First-principles data

Compound, Symmetry, Case, Theory, Remark, Average electron effective mass [m_0]
WOBr2I2, P-1, P-1 order with 71% unlike pairs, rev-vdW-DF2, doubtful: the gap is so narrow that the bands may be inverted, 0.34